Calculated properties

crystal  case  theory  remark  core-level Cu 2p3/2 binding energy (from the Fermi level, calibrated to one measured line) [eV]  core-level Cu 2p3/2 binding-energy shift (relative to the substrate's own line) [eV]
bare (111)-oriented copper surface  surface Cu atom (bonded to 9 Cu, and to Mg of the adsorbate; level with the adsorbate-free surface's top heavy atom; one of 4 alike) beside intact adsorbed MgCp2, at a coverage of 1.14/nm²  PBEsol ΔSCF on r²SCAN+rVV10 geometries  its lab check passed, but had no case like this; partly dissociated, with a bond stretched by over 18%; at best metastable, as a reacted form is lower  932.57  -0.24